Calculated properties

## Hf3SSeTe4 (space group P3m1)
rVV10 results
softest optical mode frequency at q = 0 (negative if unstable): 16.59 cm^-1